{"formula": "Ca₂BiNbO₆", "sg": "#25", "xc": "GGA-PBE", "remark": "doubtful", "me* [m_e]": 2.29}
{"formula": "NaAg₇O₄", "sg": "#166", "xc": "mBJ", "me* [m_e]": 1.02}
{"formula": "Na₂HI", "sg": "#123", "case": "P = 1 GPa", "xc": "GGA-PBEsol", "me* [m_e]": 0.47}
{"formula": "Ga4AlAs5", "sg": "Imm2", "case": "-0.75% uniaxial strain along [100]", "xc": "GGA-PBEsol", "me* [m_e]": 0.04}
{"formula": "SnO", "case": "two-dimensional structure, ε = +4.8% along the shortest lattice translation, zero transverse strain", "xc": "GGA-PBE", "remark": "doubtful", "me* [m_e]": 0.45}
{"formula": "BaAg₂GeS₄", "sg": "#121", "case": "+3% (001) biaxial strain, out-of-plane dimension fixed", "xc": "GGA-PBEsol", "remark": "doubtful: the gap is so narrow that the bands may be inverted", "me* [m_e]": 0.19}
{"formula": "Pb₃HfSn₂O₉", "sg": "#65", "case": "in the Pb₃HfTi₂O₉ lattice", "xc": "GGA-PBEsol", "remark": "doubtful", "me* [m_e]": 0.27}
{"formula": "CuAlGeSe₄", "sg": "#82", "case": "-2% isotropic strain within the (100) plane", "xc": "GGA-PBEsol", "me* [m_e]": 0.49}
{"formula": "InGa₂Al₂N₅", "sg": "#160", "xc": "r²SCAN", "me* [m_e]": 0.21}
{"formula": "PbMgBr₂I₂", "sg": "#25", "xc": "PBE+D3(BJ)", "me* [m_e]": 0.98}
{"formula": "CdZnTe₂", "sg": "#115", "xc": "PBEsol+U", "me* [m_e]": 0.08}
{"formula": "α-Rh₂O₃", "case": "+2% isotropic strain within the (0001) plane", "xc": "GGA-PBEsol", "me* [m_e]": 2.09}
{"formula": "In₄P₃As", "sg": "#8", "xc": "PBEsol+D3", "remark": "doubtful: the gap is so narrow that the bands may be inverted", "me* [m_e]": 0.03}
{"formula": "LaLuSi₂O₇", "sg": "#5", "case": "shear strain of +4.5% between the [100] and [010] directions", "xc": "GGA-PBEsol", "me* [m_e]": 0.51}
{"formula": "Al₂PSb", "sg": "#160", "case": "[0001] axis strained by -3%, remaining dimensions unchanged", "xc": "GLLB-SC", "remark": "doubtful", "me* [m_e]": 0.35}
{"formula": "Mn₃O₄", "sg": "#43", "case": "[001] axis strained by -2.4%, remaining dimensions unchanged", "xc": "GGA-PBEsol", "me* [m_e]": 1.46}